First-principles data

α-Al₂O₃ in R3̄c, N-Mg pair (N_O–Mg_Al), charge +2, C1 symmetry, local vibrational mode: the only one by r2SCAN meta-GGA (remark: may lie within the host's longitudinal optical band) => fraction of the mode's kinetic energy localized on the defect's N atom 0.58, fraction of the mode's kinetic energy on one O atom 1.49 Å from the defect N atom 0.24, fraction of the mode's kinetic energy on one O atom 1.50 Å from the defect N atom 0.10, angle between the c axis and the displacement of the defect N atom 19 °
amorphous In-Zn oxide (In:Zn = 2:1), In atom (bonded to 4 O and 2 H; to 5 O without the defect; 1.85 Å from the defect) at an O vacancy holding two H (charge 0; as two H on metals; the missing O was bonded to 3 In and 1 Zn; nearest metals In at 2.0 Å, In at 2.1 Å, In at 2.4 Å, Zn at 2.7 Å and In at 3.3 Å) by HSE06 on r2SCAN geometries (remark: such values missed their lab check, which had only other elements; a learned potential made the glass) => ¹¹⁵In quadrupolar coupling constant C_Q 109 MHz
Ru substituting for Si at the coincidence interface of C54 TiSi2(001) with Ru(0001), one solute atom per 0.79 nm², matched at 1:3 surface cells, rotated by 29.9°, Ru strained by 2% and 1.4%, with a the shortest axis and c the longest by RPBE (remark: the same calculation in r2SCAN missed its lab check; an idealized interface, with no sites tried inside the Ru; the conductor would break within itself first) => Rice-Wang change in work of separation per solute atom, solute on the TiSi₂ fracture surface (negative if embrittling) -1.06 eV
transition state in the aqueous cleavage of the Zr-N bond of ZrF3-NH2 (a cluster model of the oxidised surface of a nitride of Zr) by water, 3 further explicit waters, in pure water, hydrolysis; at this point: Zr-N breaks by ωB97M-V/SMD//B3LYP-D4 => WBI of the Zr–N bond to the leaving group 0.11, IAO-derived charge of the zirconium center 1.82 e, leaving-nitrogen IAO charge -0.84 e